## Ge5HfN8 (space group #166), V_N (q = 0) (next to 3 Ge and 1 Hf), 28-atom cell, from the pure elements
AM05 results
remark: doubtful: it includes the strain energy of another functional's geometry
energy of formation: 1.57 eV

## Ge3HfO8 (space group #10), Li_i (q = 0), 48-atom cell, from the pure elements
GGA-PBEsol results
energy of formation: -0.54 eV

## Zr4NbN5 (space group R-3m), neutral C interstitial, 30-atom cell, from the pure elements
mBEEF results
remark: doubtful: it includes the strain energy of another functional's geometry
energy of formation: 3.66 eV

## Ca5NbN4F2 (space group Amm2), neutral Ca interstitial, 36-atom cell, from the pure elements
DFT-LDA results
remark: doubtful: it includes the strain energy of another functional's geometry
energy of formation: 0.99 eV